DFT results

DyInS2 in R-3m, interstitial H
functional: r²SCAN+rVV10, against HSE06's band edges
remark: 4f levels left out
defect's donor level, below the conduction-band bottom: 1.09 eV
defect's acceptor level, above the valence-band top: 0.42 eV
defect's deepest level, from the nearer band edge: 0.42 eV

LiCu3TiTe4 in P-43m, interstitial H
functional: r²SCAN, against HSE06's band edges
defect's donor level, below the conduction-band bottom: 1.09 eV
defect's acceptor level, above the valence-band top: 1.03 eV
defect's deepest level, from the nearer band edge: 0.73 eV

Be2Al2O5 in C2221, Cu_i defect
functional: r²SCAN, against HSE06's band edges
defect's donor level, below the conduction-band bottom: 1.72 eV
defect's acceptor level, above the valence-band top: 6.29 eV
defect's deepest level, from the nearer band edge: 3.01 eV

Ba4Sr4Ca4H5F19 in P3m1, Na_Ca defect
functional: r²SCAN, against HSE06's band edges
defect's donor level, below the conduction-band bottom: 2.25 eV
defect's deepest level, from the nearer band edge: 2.25 eV
defect's acceptor level, above the valence-band top: 2.65 eV

Y2MgSiO6 in P21/c, Cu_i defect
functional: r²SCAN, against HSE06's band edges
defect's donor level, below the conduction-band bottom: 1.53 eV
defect's acceptor level, above the valence-band top: 5.85 eV
defect's deepest level, from the nearer band edge: 1.92 eV

CdInSbTe in R3m, H_i defect
functional: a hydrogen-like model (on r²SCAN's band mass)
remark: a hydrogen-like estimate
defect's donor level, below the conduction-band bottom: 0.00 eV
defect's deepest level, from the nearer band edge: 0.00 eV

CaBiAlTiO6 in R3, Li_i defect
functional: r²SCAN, against HSE06's band edges
defect's donor level, below the conduction-band bottom: 0.66 eV
defect's deepest level, from the nearer band edge: 0.66 eV

Cu2SiTe2Se in Cmc21, interstitial H
functional: r²SCAN+rVV10, against HSE06's band edges
defect's donor level, below the conduction-band bottom: 0.85 eV
defect's acceptor level, above the valence-band top: 0.16 eV
defect's deepest level, from the nearer band edge: 0.16 eV
formation energy of interstitial H⁺ at the valence-band top: 1.33 eV

KNaCdTe2 in Cmc21, H_i defect
functional: r²SCAN+rVV10, against HSE06's band edges
defect's donor level, below the conduction-band bottom: 0.88 eV
defect's acceptor level, above the valence-band top: 1.22 eV
defect's deepest level, from the nearer band edge: 0.88 eV
formation energy of interstitial H⁺ at the valence-band top, from H2 gas: 0.78 eV

B7AsP6 in C2, interstitial H
functional: r²SCAN, against HSE06's band edges
defect's donor level, below the conduction-band bottom: 0.99 eV
defect's deepest level, from the nearer band edge: 0.95 eV
defect's acceptor level, above the valence-band top: 1.46 eV
formation energy of interstitial H⁺ at the valence-band top: 2.23 eV

normal spinel magnesium indium oxide, H_i defect
functional: a hydrogen-like model (on r²SCAN's band mass)
remark: a hydrogen-like estimate
defect's donor level, below the conduction-band bottom: 0.05 eV
defect's deepest level, from the nearer band edge: 0.05 eV

calcite-type InBO3 in R-3c, interstitial H
functional: r²SCAN, against HSE06's band edges
defect's donor level, below the conduction-band bottom: 0.71 eV
defect's acceptor level, above the valence-band top: 3.99 eV
defect's deepest level, from the nearer band edge: 0.71 eV
formation energy of interstitial H⁺ at the valence-band top, from H2 gas: -1.59 eV

HgZn2Be3Te6 in Pmc21, interstitial H
functional: r²SCAN, against HSE06's band edges
defect's donor level, below the conduction-band bottom: 1.39 eV
defect's acceptor level, above the valence-band top: 0.41 eV
defect's deepest level, from the nearer band edge: 0.41 eV
formation energy of interstitial H⁺ at the valence-band top: 1.45 eV

cesium titanium(IV) iodide in Fm-3m, H_i defect
functional: r²SCAN, against HSE06's band edges
defect's donor level, below the conduction-band bottom: 0.63 eV
defect's acceptor level, above the valence-band top: 1.73 eV
defect's deepest level, from the nearer band edge: 0.63 eV
formation energy of interstitial H⁺ at the valence-band top: 0.40 eV

B1 magnesium sulphide, N_S defect
functional: r²SCAN, against HSE06's band edges
defect's donor level, below the conduction-band bottom: 3.04 eV
height of N's acceptor level above the valence-band top: 0.76 eV
defect's deepest level, from the nearer band edge: 0.76 eV

Cd2ZrSiN4 in Pc, C on N's site
functional: r²SCAN, against HSE06's band edges
defect's donor level, below the conduction-band bottom: 1.84 eV
defect's acceptor level, above the valence-band top: 1.15 eV
defect's deepest level, from the nearer band edge: 1.15 eV
peak energy of the acceptor's emission: 0.80 eV
defect's classical barrier to capture: 0.36 eV

Ca2AlTaO6 in R3, Cu_i defect
functional: r²SCAN, against HSE06's band edges
defect's donor level, below the conduction-band bottom: 1.15 eV
defect's deepest level, from the nearer band edge: 2.59 eV
defect's acceptor level, above the valence-band top: 4.96 eV

Zn2GeSiAs4 in I-4, H_i defect
functional: r²SCAN+rVV10, against HSE06's band edges
defect's donor level, below the conduction-band bottom: 0.76 eV
defect's acceptor level, above the valence-band top: 0.68 eV
defect's deepest level, from the nearer band edge: 0.68 eV
formation energy of interstitial H⁺ at the valence-band top: 1.28 eV

AlTiSbO6 in Pnc2, F_i defect
functional: r²SCAN, against HSE06's band edges
defect's donor level, below the conduction-band bottom: 1.99 eV
defect's acceptor level, above the valence-band top: 2.06 eV
defect's deepest level, from the nearer band edge: 1.99 eV

LiB6C in Amm2, H_i defect
functional: r²SCAN+rVV10, against HSE06's band edges
defect's donor level, below the conduction-band bottom: 1.01 eV
defect's deepest level, from the nearer band edge: 1.01 eV

GaAlN2 in I-42d, interstitial Na
functional: a hydrogen-like model (on r²SCAN's band mass)
remark: a hydrogen-like estimate
defect's donor level, below the conduction-band bottom: 0.05 eV
defect's deepest level, from the nearer band edge: 0.05 eV

Mg3SiTe in R-3m, H_i defect
functional: r²SCAN+rVV10, against HSE06's band edges
defect's donor level, below the conduction-band bottom: 0.36 eV
defect's acceptor level, above the valence-band top: 0.73 eV
defect's deepest level, from the nearer band edge: 0.36 eV
formation energy of interstitial H⁺ at the valence-band top: 0.92 eV

Zn6As3Br2Cl in I212121, Li_Zn defect
functional: r²SCAN+rVV10, against HSE06's band edges
defect's donor level, below the conduction-band bottom: 1.34 eV
defect's acceptor level, above the valence-band top: 0.99 eV
defect's deepest level, from the nearer band edge: 0.99 eV

AgAu2NbTe4 in P-42m, H_i defect
functional: r²SCAN+rVV10, against HSE06's band edges
defect's donor level, below the conduction-band bottom: 1.09 eV
defect's acceptor level, above the valence-band top: 0.37 eV
defect's deepest level, from the nearer band edge: 0.37 eV
formation energy of interstitial H⁺ at the valence-band top: 1.48 eV